Computed values

According to r2SCAN-D4//ωB97X-D3(BJ), gaseous Zr(NH2)(NMe2) (name: amido(dimethylamido)zirconium) (remark: a ground state's spin is unsure) has a singlet–triplet splitting ΔE$_{ST}$ (triplet minus singlet, no ZPE) of -0.04 eV.